Calculated properties

compound	space group	system	functional	remark	result
Co2 Zn1 Zr1	Fm-3m	Ni_Co center, 1 in 16	PBEsol	-	substitution energy E_sub -0.14 eV
monoclinic HfO2(1 0 0)	-	10.0 Å film	HSE06	-	mean nearest-neighbour distance 2.029 Å; film thickness t from the outermost nuclear positions 9.262 Å; closest atom–atom distance 1.948 Å
As2 La2 Pd1	P6_3/mmc	neutral La_i center, 30-atom cell, from the pure elements	PBEsol	-	energy of formation 1.63 eV
B1 Rh3 Sn1(1 0 0)	I4/mcm	11.4 Å film	r²SCAN	-	calculated band gap E_g 0.00 eV
Ge6 Pb1 Si1	I-4	-	vdW-DF3-opt1	doubtful: it includes the strain energy of another functional's geometry	E_form 0.11 eV per atom
Ga2 Rh2 Sr1	I4/mmm	-	LDA	doubtful: it includes the strain energy of another functional's geometry	E_form -0.69 eV per atom
Sc1 Te1 Y1	P4/nmm	-	PBEsol	-	average volume per atom 24.1 Å3/atom
In4 Ir1 Pt1 Sc2	Amm2	neutral Ir_In center (12-fold site), 24-atom cell	vdW-DF-cx	-	density of electronic states g(E) within roughly 0.4 eV on either side of the Fermi level 0.499 states/eV per atom
ordered Sc3.5Ga1.5N	Cmmm	neutral V_Ga center (next to 2 Ga and 10 Sc), 24-atom cell, from the pure elements	PBEsol	-	energy of formation 2.95 eV
ordered In0.5Ga1.5NAs	Cmm2	neutral V_Ga center (site 2 of 2), 32-atom cell	WC	-	density of electronic states g(E) within roughly 0.4 eV on either side of the Fermi level 0.181 states/eV per atom
Mg1 Pt2 Sc3	Pmc2_1	Hf_Sc center (site 1 of 3), 1 in 12	r2SCAN-L	doubtful: it includes the strain energy of another functional's geometry	substitution energy E_sub 0.39 eV
LaBiTe	Pnma	(100) surface, 12.0 Å film	r²SCAN	-	mean nearest-neighbour distance 3.278 Å; film thickness t from the outermost nuclear positions 10.61 Å; closest atom–atom distance 3.099 Å